## amorphous 2:1:3 indium-gallium-zinc oxide, O atom (bonded to 1 In and 3 Zn at 1.98 to 2.14 Å), quenched, defect-free, sample ID 6
r2SCAN results
remark: such values missed their lab check; a learned potential made the glass
¹⁷O quadrupole coupling constant (C_Q): 2.28 MHz
EFG asymmetry parameter η: 0.09

## amorphous 3:1:2 indium-gallium-zinc oxide, O atom (bonded to 1 In, 1 Ga and 1 Zn; 3.15 Å from the defect) at interstitial H (charge -1; as a hydroxyl; nearest metals Zn at 2.4 Å, Zn at 2.5 Å, Ga at 2.9 Å, Ga at 3.2 Å and In at 3.3 Å)
r2SCAN results
remark: such values missed their lab check; a learned potential made the glass; it may ionize in a larger cell; metals trap two of the electrons, and in HSE06 such forms are almost never as stable as charge +1; includes a lasting rearrangement of the glass
¹⁷O quadrupole coupling constant (C_Q): 5.26 MHz
EFG asymmetry parameter η: 0.08

## amorphous ternary oxide containing indium and zinc in a mole ratio of 1 to 5, O atom (bonded to 4 Zn at 1.88 to 2.09 Å), quenched, defect-free, sample ID 4
r2SCAN results
remark: such values missed their lab check; a learned potential made the glass
¹⁷O quadrupole coupling constant (C_Q): 3.12 MHz
EFG asymmetry parameter η: 0.71

## amorphous 1:3:2 indium-gallium-zinc oxide, O atom (bonded to 1 In, 1 Ga and 2 Zn; 3.85 Å from the defect) at interstitial H (charge -1; as H on metal; nearest metals Ga at 1.8 Å, Zn at 1.8 Å, Zn at 2.8 Å, In at 2.9 Å and Ga at 3.1 Å)
HSE06 on r²SCAN geometries results
remark: such values missed their lab check; a learned potential made the glass; usually not the lowest form at this charge
¹⁷O quadrupole coupling constant (C_Q): 3.77 MHz